Computed values

crystal & system & theory & remark & Ga Bader charge (ground state) [e] & final-state partial charge on Ga from Bader analysis, including the charge of the core hole [e] & increase in the adsorbate's Bader electron population with the core hole (an overestimate of the charge transfer) \\
\hline
amorphous InGaZnO4 with 6.9 OH per nm² & Ga atom (in C2H6GaO; bonded to C and O, and to 2 O of the surface) of the adsorbed product of the step O-GaEt2* + H2O → O-GaEt(OH)* + C2H6 (earlier: GaEt3 binds at O-H and loses Et as C2H6), coverage 0.86 per nm² & r2SCAN on r2SCAN+rVV10 geometries & one small patch, and a learned potential made the glass; the surface is metastable, as it has a lower form; the product may have lower forms & 1.66 & 1.98 & 0.35 \\